According to r2SCAN meta-GGA, interstitial O at the (10-12) twin boundary in WC-type TaN (most stable interstitial site, one solute atom per 0.69 nm²) (remark: not checked against measurements) has an interstitial segregation energy with respect to bulk TaN (negative if segregation is exothermic) of -3.31 eV.
According to rev-vdW-DF2//r²SCAN+rVV10, the ligand transfer F* + Si(CH3)4 → CH3* + SiF(CH3)3, which hands CH3 to a top Sr atom (originally bonded to 7 F) on SrF2(111) (1.29 nm² cell) (remark: r2SCAN+rVV10 missed its lab check on barriers) has an activation energy from the adsorbed state of 2.55 eV, an E_TS − E_separated reactants of 2.26 eV, an activation energy of the reverse reaction, measured from the adsorbed products of 1.16 eV and an overall activation energy with desorption included, taken as the largest climb from any state to a later one of 2.55 eV.